Calculated properties

We ran BEEF-vdW against the same structure on tetragonal BaIr2P2 (space group I4/mmm) (compare: structure) and found that its E − E_ref in BEEF-vdW (ref: lower-energy structure in the trial report) is 15 meV atom⁻¹.